Calculated properties

According to DFT-PBE, the RbLiS(100) surface in P4/nmm, no. 129 (film thickness 8.7 Å) has an electron affinity (EA) of 0.97 eV.
According to DFT-r2SCAN, the (11-20) surface of SnGeSSe in R3m (4.0 Å film) has an ionisation energy of 5.03 eV.
At the revPBE level, the pyrite IrO2(001) surface (film thickness 7.3 Å) (remark: doubtful: it includes the strain energy of another functional's geometry) shows a specific surface energy of 1.47 J m⁻².
According to DFT (LDA), the PdAu(11-20) surface in R-3m, no. 166 (film thickness 7.0 Å) has a DOS within ~0.2 eV of EF of 0.789 states/eV per atom.